DFT results

Compound	Case	Theory	Remark	Reaction energy (electronic) [eV]	Δ_rG at 200 °C, p_i = 1 bar for every gas [eV]	Δ_rG at 300 °C, p_i = 1 bar for every gas [eV]	Δ_rG at 400 °C, p_i = 1 bar for every gas [eV]
reaction Ru(acac)2(CO)2(g) + AlCl3(g) + 7/2 H2(g) → RuAl(s) + CH3CCC(CH3)O(g) + CH3CHO(g) + CH3CCH(g) + 2 CO(g) + 3 HCl(g) + 2 H2O(g)	acac: acetylacetonate	RPBE//rev-vdW-DF2	this method missed its lab check, putting depositions too far uphill	6.16	2.17	1.35	0.54
reaction Hf(N(CH3)2)4(g) + SiH4(g) → HfSi(s) + 4 CH3NCH2(g) + 4 H2(g)	-	RPBE//rev-vdW-DF2	this method missed its lab check, putting depositions too far uphill	4.18	-0.33	-1.11	-1.91
the reaction Cu(hfac)2(g) + 3 AlH3(N(CH3)3)(g) → CuAl(s) + 2 AlH2(hfac)(g) + 3 N(CH3)3(g) + 5/2 H2(g)	hfac: hexafluoroacetylacetonate	r²SCAN+rVV10//rev-vdW-DF2	this method missed its lab check, putting depositions too far uphill	-3.12	-5.53	-5.98	-6.44
the reaction Co(Me-amd)2(g) + 2 SiH4(g) → CoSi2(s) + 2 CH3CHNCH3(g) + 2 HCN(g) + 5 H2(g)	Me-amd: N,N'-dimethylacetamidinate	optB88-vdW//rev-vdW-DF2	this method missed its lab check, putting depositions too far uphill	1.18	-3.03	-3.79	-4.55
reaction 4.362 W(s) + N2O(g) → 0.02128 W17O47(s) + 2 W2N(s)	-	r²SCAN+rVV10//rev-vdW-DF2	not checked against measurements	-5.13	-4.29	-4.10	-3.92
reaction ZrF₄(g) + 4 SiH₄(g) → ZrSi₂(s) + 2 SiF₂(g) + 8 H₂(g)	-	r²SCAN+rVV10//rev-vdW-DF2	this method missed its lab check, putting depositions too far uphill	2.47	-0.51	-1.07	-1.64
reaction Ni(Me-amd)2(g) → Ni(s) + CH3NC(CH3)NCH2(g) + CH3CHNCH3(g) + HCN(g) + H2(g)	Me-amd: N,N'-dimethylacetamidinate	RPBE//rev-vdW-DF2	this method missed its lab check, putting depositions too far uphill	1.70	-0.82	-1.26	-1.71
reaction 5 Ti(CH3CH(CH3)O)4(g) + 3 SiH3CH3(g) → Ti5Si3(s) + 20 CH3C(CH3)O(g) + 3/2 C2H4(g) + 16 H2(g)	-	RPBE//rev-vdW-DF2	this method missed its lab check, putting depositions too far uphill	26.41	1.45	-2.93	-7.32
reaction 2 Cu(s) + Cu(P(CH3)3)(acac)(g) → Cu3P(s) + 3 C(s) + CO2(g) + 4 CH4(g)	acac: acetylacetonate	r²SCAN+rVV10//rev-vdW-DF2	this method missed its lab check, putting depositions too far uphill	-2.42	-5.05	-5.55	-6.03
reaction NiCp(NO)(g) + 2 SiH3CH3(g) → NiSi2(s) + 3/4 CpH(g) + 5/8 C2H2(g) + HCN(g) + CO(g) + 41/8 H2(g)	-	rev-vdW-DF2	this method missed its lab check, putting depositions too far uphill	2.16	-1.76	-2.43	-3.12
reaction Ti(C6H6)2(g) + SiH3N(CH3)2(g) → TiSi(s) + 2 C6H6(g) + CH3NCH2(g) + 2 H2(g)	-	RPBE//rev-vdW-DF2	this method missed its lab check, putting depositions too far uphill	-0.75	-2.74	-3.10	-3.47
reaction MoO2I2(g) + 7/3 BH3(g) → Mo(s) + 1/3 BI3(g) + 2 BH2OH(g) + HI(g)	-	optB88-vdW//rev-vdW-DF2	this method missed its lab check, putting depositions too far uphill	-2.55	-2.30	-2.29	-2.27
reaction Cu(acac)2(g) + Zn(C2H5)2(g) → Cu(s) + Zn(g) + Hacac(g) + CH3C(CH2)OH(g) + CH2CO(g) + 2 C2H4(g)	Hacac: acetylacetone (enol), acac: acetylacetonate	RPBE//rev-vdW-DF2	this method missed its lab check, putting depositions too far uphill	2.18	-0.86	-1.44	-2.01
reaction Mo5Si3(s) + Mo(CO)6(g) → 3 SiO2(s) + 6 MoC(s)	-	rev-vdW-DF2	this method missed its lab check, putting depositions too far uphill	-16.40	-14.32	-13.88	-13.43
reaction 3 Al(CH3CH(CH2)CH3)3(g) + 1/2 [Cu(Me-amd)]2(g) → CuAl2(s) + Al(CH3CH(CH2)CH3)2(Me-amd)(g) + 7 CH3C(CH2)CH3(g) + 7/2 H2(g)	Me-amd: N,N'-dimethylacetamidinate	RPBE//rev-vdW-DF2	this method missed its lab check, putting depositions too far uphill	1.13	-5.48	-6.65	-7.83
reaction Sc(Me-amd)Cp2(g) + SiH4(g) → ScSi(s) + 5/2 CpH(g) + 3/2 HCN(g) + 13/4 H2(g) + 1/4 N2(g)	Me-amd: N,N'-dimethylacetamidinate	optB88-vdW//rev-vdW-DF2	this method missed its lab check, putting depositions too far uphill	5.98	1.82	1.07	0.34